DFT results

Crystal, Symmetry, Case, Method, Monolayer ionization potential [eV], Vacuum level offset ΔE_vac between the two sides of an isolated layer [eV], Computed band gap shift of the free-standing single layer relative to the bulk [eV], net magnetic moment per unit area of a freestanding monolayer [μB per nm²], Energy per unit area required to peel a layer from the bulk [meV/Å^2]
TaSb7Se13, "R3m, No. 160", -, r²SCAN+rVV10, 5.90, 0.77, 0.11, 0, 8.7
CrTi3Se6S2, C2/m, orbitals: Cr S Se Ti, r²SCAN+rVV10, 5.98, 0.00, 0.00, 6.6, 21.4
Sn4AlCsS10, "P-1, No. 2", -, r²SCAN+rVV10, 7.17, 0.00, 0.05, 0, 16.3
Sn18MgS41, "P1, No. 1", -, r²SCAN+rVV10, 6.73, 0.29, 0.33, 0, 8.7